Computed values

Within r2SCAN, the ZnPbS$_2$ (010) surface (Cm) (film thickness 3.7 Å) is found to have an EA of 2.79 eV.
Within PBE+D3(BJ), a freestanding sheet of ordered Sb$_2$S$_{1.5}$Te$_{1.5}$ is found to have an EA of 4.72 eV.